Simulation summary

According to r2SCAN+rVV10, Pb7Se4SnTe4 (Pm) (-2.4% (010) biaxial strain) has a unit-cell edge length a of 8.708 Å, a unit cell dimension b of 4.533 Å, a c-axis lattice parameter of 13.05 Å, a ρ_calc of 8.175 g cm⁻³, an average nearest-neighbor distance of 3.052 Å and a min. Sn–1NN distance of 2.987 Å.
At the PBE+U level, CdMn3O8Te (Fdd2) shows a unit-cell edge length a of 5.517 Å, a unit cell dimension b of 10.26 Å and a c-axis lattice parameter of 24.85 Å.